DFT results

compound, symmetry, case, functional, specific surface energy [J/m^2]
intermetallic MgAg4Al2, R-3m, "(0001) surface plane, 6.9 Å film", r2SCAN, 0.8